DFT results

A neutral Ba monovacancy (V<sub>Ba</sub>) in 12R-Ba<sub>4</sub>ZrRu<sub>3</sub>O<sub>12</sub> (Wyckoff position 6c at (0, 0, 0.13), Ba-rich limit) was studied in DFT (r2SCAN), where its ΔE<sub>f</sub> equals 6.2 eV. Within DFT (r2SCAN), a neutral Bi vacancy in SrBi(CO3)2 [C2/c] (Bi-rich) (remark: Another defect let the crystal relax to a form that is 5 meV per atom lower, so the crystal may be unstable, though in a metal so small a gain may come from the sampling of k-points) is found to have a ΔE<sub>f</sub> of 1.9 eV. Within DFT (r2SCAN), a neutral N vacancy in rock-salt ScN [Fm-3m] (N-rich) is found to have a ΔE<sub>f</sub> of 3.3 eV. Within DFT (r2SCAN), a neutral Se monovacancy (V<sub>Se</sub>) in B1 MgSe (Se-rich) is found to have a ΔE<sub>f</sub> of 4.5 eV. A neutral Ca monovacancy (V<sub>Ca</sub>) in orthorhombic Ag1 Ca6 Ni2 [Immm] (8l site at (0, 0.3, 0.22), under Ca-rich conditions) was studied in DFT (r2SCAN), where its ΔE<sub>f</sub> equals 1.2 eV. A neutral Cu vacancy in LaCuSe2 [P21/c] (Cu-rich) was studied in DFT (r2SCAN), where its ΔE<sub>f</sub> equals 0.3 eV. Within DFT (r2SCAN), a neutral Ru vacancy in RuO2 [P42/mnm] (Ru-rich) is found to have a ΔE<sub>f</sub> of 3.7 eV. A neutral vanadium monovacancy (v<sub>V</sub>) in β-V<sub>2</sub>O<sub>5</sub> (lattice site 2e, (x, y, z) = (0.2, 0.25, 0.4), at the V-rich chemical potential) was studied in r2SCAN+rVV10, where its ΔE<sub>f</sub> equals 11.3 eV. A neutral Mo monovacancy (V<sub>Mo</sub>) in wurtzite-derived Zn<sub>3</sub>MoN<sub>4</sub> (Mo-rich) was studied in DFT (r2SCAN), where its ΔE<sub>f</sub> equals 7.2 eV. Within DFT (r2SCAN), a neutral Ca monovacancy (V<sub>Ca</sub>) in orthorhombic B2 Ca1 Rh2 [Fddd] (Ca-rich) is found to have a ΔE<sub>f</sub> of 3.5 eV. Within r2SCAN+rVV10, a neutral S monovacancy (V<sub>S</sub>) in tetragonal Ba4 In2 S5 Te2 [P4/mbm] (8k site at (0.34, 0.84, 0.2), S-rich conditions) is found to have a ΔE<sub>f</sub> of 2.6 eV. A neutral Se monovacancy (V<sub>Se</sub>) in hexagonal Mn1 O1 Se6 Y4 [P6<sub>3</sub>mc] (Wyckoff position 6c at (0.13, 0.87, 0.06), Se-rich limit) was studied in DFT (r2SCAN), where its ΔE<sub>f</sub> equals 3.7 eV. Within r2SCAN+rVV10, a neutral S monovacancy (V<sub>S</sub>) in monoclinic Ce1 K1 S4 Si1 [P2<sub>1</sub>/m] (sulfur-rich environment, lattice site 4f at (x, y, z) = (0.5, 0.0, 0.23)) is found to have a ΔE<sub>f</sub> of 2.9 eV. A neutral Rh monovacancy (v<sub>Rh</sub>) in tetragonal Rh2 Sn1 V1 [I4/mmm] (Rh-rich) was studied in DFT (r2SCAN), where its ΔE<sub>f</sub> equals 1.8 eV. Within r2SCAN+rVV10, a neutral Si monovacancy (V<sub>Si</sub>) in orthorhombic Ba3 I2 Si1 [Fddd] (Si-rich) is found to have a ΔE<sub>f</sub> of 1.4 eV. Within DFT (r2SCAN), a neutral Ru vacancy in Ba4La2RuSbO12 [C2/m] (Ru-rich) is found to have a ΔE<sub>f</sub> of 9.5 eV.